{"formula": "O vacancy with 2 added H atoms near the amorphous HfO2/amorphous In3GaZn2O8 interface", "case": "in the amorphous In3GaZn2O8, 0.5 Å away from interface 2", "xc": "TASK", "remark": "one site in one model; one charge is only metastable; the glass itself may hold the carrier; the same calculation in HSE06 missed its lab check", "(+2/0) charge transition level above the a-In3GaZn2O8 VBM [eV]": 2.44}